Within PBEsol on r2SCAN+rVV10 geometries, an m-Hf0.5Zr0.5O2 (001) slab in vacuum (P21/c, 6 cation layers) (2×1 lateral cell, Hf and Zr alternating plane by plane, bare surfaces, 2 In on Hf sites and 1 O vacancy per 53 Å² cell, dopants at the outermost cation layer, face with the lower vacuum level before doping) (remark: the same calculation in r2SCAN+rVV10 missed its lab check) is found to have an In dopant segregation energy referenced to the mid-film position, negative for favorable segregation of -0.871 eV per In.

a free-standing (-111) film of 6 cation layers cut from monoclinic (P21/c) ZrO2 (bare, doped with 2 In for Zr and 1 O vacancy per 44 Å² cell, dopants in the second cation layer) was studied in r2SCAN on r2SCAN+rVV10 geometries (remark: the same calculation in r2SCAN+rVV10 missed its lab check; includes a move of the O vacancy to the surface), where its In dopant segregation energy referenced to the mid-film position, negative for favorable segregation equals -0.275 eV per In.

an unsupported (10-10) nanosheet of 6 cation layers taken from the wurtzite polymorph of GaN (P6_3mc) (2x1 cell, bare film, In-doped at 1 Ga sites, cell area 33 Å², dopants at the surface cation sites) was studied in r2SCAN on r2SCAN+rVV10 geometries (remark: the same calculation in r2SCAN+rVV10 missed its lab check), where its In dopant segregation energy referenced to the mid-film position, negative for favorable segregation equals -0.246 eV per In.